Simulation summary

r²SCAN+rVV10 run on monoclinic Sb6Sc5Y in C2/m, No. 12 finished: plasma energy ħω_p = 2.60 eV, root-mean-square Fermi velocity = 6.94 ×10⁵ m/s, ρλ = 51.4 ×10⁻¹⁶ Ω m², ωp,min = 2.55 eV, largest principal value of ωp = 2.64 eV, resistivity × MFP along the best axis = 49.9 ×10⁻¹⁶ Ω m²